Calculated properties

formula & symmetry & system & method & remark & result & measured \\
\hline
Ag4Se5Sn2 & R-3m, No. 166 & - & DFT (r2SCAN) & - & near-Fermi-level density of states (DOS, window half-width ≈ 0.4 eV) 0.454 states/eV per atom & - \\
LN-type ZnSnO$_3$ & - & boron replacing zinc, 1 in 8 & DFT-PBEsol & - & ΔE_sub -0.2 eV & - \\
Cu2Ge4NbV & P4mm, No. 99 & neutral hydrogen interstitial (H_{i}), 32-atom cell, from the pure elements & vdW-DF-C09 & doubtful: it includes the strain energy of another functional's geometry & formation energy E_f 0.5 eV & - \\
Fe4Co3PtNi2 & Amm2 & (010) surface, 3.6 Å film & DFT-PBEsol & - & calculated bandgap energy 0.0 eV & - \\
N5Ta4 & I4/m, No. 87 & - & DFT (r2SCAN) & - & near-Fermi-level density of states (DOS, window half-width ≈ 0.4 eV) 0.184 states/eV per atom & - \\
L12 FePd3 & - & (311) surface plane, 4.6 Å film & HSE03 & doubtful: the cells may be in different spin or electronic states, so their differences needn't come from the stated change & total magnetic moment per atom 1.2 μB per atom & - \\
AgF8GaNi2 & Cmmm, No. 65 & (100) surface plane, 10.0 Å film & WC & - & CBM depth below vacuum 6.0 eV & - \\
ordered LiBa0.5Sr0.5Bi & C2/m, No. 12 & - & hybrid DFT (HSE06) & - & G_VRH 24.08 GPa; E_VRH 57.04 GPa; ν (Hill average) 0.184; longitudinal wave speed cL in a polycrystal 3.271 km/s; vt (polycrystal) 2.035 km/s; θD^el 212.0 K & - \\
GeLa6Se5 & C2/m, No. 12 & (010) surface plane, 6.4 Å film & r2SCAN+SOC & - & calculated bandgap energy 0.0 eV & - \\
BaSr2Au6 & - & (10-10) film, about 7 Å thick ({11-20} on the underlying hexagonal axes), with Cu for the outermost Au & hybrid DFT (HSE06) & - & workfunction 3.1 eV & - \\
ClFeO2Sr & C2/m, No. 12 & (110) surface plane, 10.8 Å film & r2SCAN+rVV10 & not the ground state & total magnetic moment per atom 1.0 μB per atom & - \\
Fe2GaMn & Immm, No. 71 & (010) surface plane, 6.0 Å film & DFT-PBEsol & - & near-Fermi-level density of states (DOS, window half-width ≈ 0.2 eV) 0.970 states/eV per atom; spin polarisation of the electronic states near the Fermi level -15.30 %; highest spin moment of any atom 3.354 Bohr magnetons & - \\
CaINSr & P6_3mc, No. 186 & tellurium on the iodine site (Te_{I}), 1 in 8 & MVS & doubtful: the moment doesn't fit the electron count, so bands are partly filled on this k-mesh & total magnetization of the cell 0.570 Bohr magnetons; highest spin moment of any atom 0.108 Bohr magnetons & - \\
IrMo2VZr2 & Cmcm, No. 63 & - & DFT (r2SCAN) & - & atomic volume 17 Å^3/atom & - \\
HfO4Si & I4_1/amd, No. 141 & indium on the silicon site (In_{Si}), 1 in 8 & hybrid DFT (HSE06) & - & calculated maximum gap around the Fermi energy 6.462 eV; calculated E_LUMO − E_HOMO 0.000 eV & undoped HfO4Si (amorphous): band gap 6.0 eV \\
SbScSe2Te & - & neutral tellurium vacancy (V_{Te}) (next to 3 Sb) in a sheet, 30-atom cell & DFT (LDA) & doubtful & CBM depth below vacuum 4.7 eV & - \\